Calculated properties

Compound & Symmetry & Case & Theory & Cleaving energy [J/m²] \\
\hline
GeSb$_2$Te$_4$ & Pbam, orthorhombic & 2D sheet, layer count 2 & rev-vdW-DF2 & 0.41 \\
BiNiZr & Cmcm, orthorhombic & 2D sheet, 1-layer slab & r2SCAN+D3(BJ) & 0.61 \\
Ga$_2$In$_4$Te$_3$Se$_3$ & Cm, monoclinic & 2D sheet, 1-layer slab & r2SCAN+rVV10 & 0.25 \\
Sn$_2$TiS$_2$Se$_4$ & C2/m, monoclinic & 2D sheet, 1-layer slab & HSE06+D3 & 0.23 \\